Calculated properties

1. amorphous SiO2 with 4.1 OH per 100 Å² of surface, reaction O-H* + Ru(EtCp)2 → O-Ru(EtCp)* + EtCpH (Ru(EtCp)2 = bis(ethylcyclopentadienyl)ruthenium) at a full inhibitor layer of butyl(dimethylamino)dimethylsilane (bound by SiMe2(nBu)(NMe2) + H* → SiC6H15* + C2H7N; 2.1 per nm²), 1.45 nm² slab cell, gas phase at 10 Pa: transition-state theory on ωB97M-V//r2SCAN+rVV10 (remark: not checked against measurements; an unconfirmed saddle; one patch of a glass that a learned potential made; the separated products may be too high; the slab has a lower form; with estimated vibrations) common logarithm of the net per-site reaction rate in s⁻¹ at 150 °C, competition from other reactions ignored -27.5, common logarithm of the net per-site reaction rate in s⁻¹ at 250 °C, competition from other reactions ignored -22.9, common logarithm of the net per-site reaction rate in s⁻¹ at 350 °C, competition from other reactions ignored -19.7
2. an extra Ru atom in amorphous Zr2Al2O7, charge +4, Fermi level at mid-gap, mean over cells' lowest sites: r²SCAN (remark: not checked against measurements; a learned potential made the glass) solution energy with bulk ruthenium as the reference state 4.01 eV, insertion energy relative to an isolated Ru atom -2.26 eV
3. an isolated pair of neutral Ar and Co atoms, lowest electronic state found, relative to the separate atoms: scalar-relativistic CCSD(T) (remark: not checked against measurements) interatomic potential energy U(r) at r = 2.8 Å 0.317 eV
4. InGaZnO4 in a low-density amorphous state at 4.75 g/cm³, O atom (neighbours Zn at 1.92 Å (which has 4 O), In at 2.09 Å (4 O), In at 2.45 Å (6 O), In at 2.48 Å (5 O); 2.73 Å from the defect) at an O vacancy (charge +2; the missing O was bonded to 2 In and 1 Zn; nearest metals In at 2.2 Å, Zn at 2.3 Å, In at 2.4 Å, Ga at 3.2 Å and In at 3.5 Å), 1 eV smearing, energy calibration from the experimental ZnO peak position: LAK with a full core hole on r2SCAN geometries (remark: not checked against measurements; a learned potential made the glass; includes a lasting rearrangement of the glass) O K-edge absorption cross section at the 1st of 4 peaks 0.38 Mb, X-ray absorption cross-section σ at the 2nd of 4 O K-edge peaks 0.91 Mb, O K-edge XANES peak cross-section (peak 3 of 4) 0.68 Mb, maximum cross-section of the 4th of 4 peaks in the O K-edge absorption spectrum 0.41 Mb